Simulation summary

Formula; Space group; Theory; Result
aluminium sulfide; P3m1; r2SCAN; volume 20.1 Å3/atom
Mo2Na3Br9; Cm; r²SCAN+rVV10; "max. atomic moment 1.85 μB; μ_0M_s 0.00 T"
Y2NiOs3; P63/mmc; r2SCAN; net spin moment 0.00 μ_B/atom
tetragonal sodium thioantimonate; P-421c; r2SCAN; E_f -0.94 eV per atom
Fe2Cs4O3Te2; P-3m1; r²SCAN+rVV10; net spin moment 0.00 μ_B/atom
CrVMoO6; Pmn21; r²SCAN+U; "max. atomic moment 2.38 μB; μ_0M_s 0.63 T; FM stabilisation energy against the most favourable competing order 9 meV per magnetic atom"
Re5Os3Pd4; R3m; r2SCAN; net spin moment 0.00 μ_B/atom
CoNi; R-3m; r2SCAN; E_f 0.02 eV per atom
Rb2AgInBr6; I4/m; r²SCAN+rVV10; volume 31.7 Å3/atom
Co11Mn3Si2; Pm-3m; r2SCAN; "max. atomic moment 3.33 μB; μ_0M_s 1.87 T; absolute spin polarisation at the Fermi level 39 %; FM stabilisation energy against the most favourable competing order 70 meV per magnetic atom"
Ga2B3P5O20; P1; r2SCAN; computed smallest direct band-gap energy E_g,dir 6.45 eV
Na2ThTeO6; P21; r2SCAN; net spin moment 0.00 μ_B/atom